First-principles data

formula  case  functional  remark  segregation energy from its most stable form, off the lattice sites beside an empty Cu site, in bulk CuAl2 (negative if bound) [eV]
Cl substituting for Cu at the coincidence interface of Al-terminated θ-CuAl2(001) with N-terminated WC-type TaN(0001)  substituting on the most compressed Cu site, one solute atom per 1.08 nm², matched at 3:15 surface cells, rotated by 15°, TaN strained by 0.1% and -3.7%  r²SCAN  not checked against measurements; an idealized interface, with no sites tried inside the TaN; the solute relaxes over 1 Å off that site  -0.87